Simulation summary

[r²SCAN+rVV10] Mo(110)-(2×1) with 0.5 ML of O in threefold hollow sites, surface Mo atom (bonded to O and 9 Mo, and to N and 2 F of the adsorbate; 0.9 Å below the adsorbate-free surface's top heavy atom) beside reacted NF3 (split into N (on Mo) and 3 × F (on Mo)), areal coverage of 0.89 per square nanometer (remark: other products may be lower): d(Mo–O) = 1.99 angstrom, min. Mo-Mo bond distance = 2.65 angstrom, upper end of the Mo–Mo bond-length range = 3.34 angstrom, distance from surface Mo to the bonded N atom of the adsorbate = 1.96 angstrom, distance from Mo to the nearest F atom of the adsorbate = 2.09 angstrom, length of the longest molybdenum–fluorine bond to the adsorbed species = 2.20 angstrom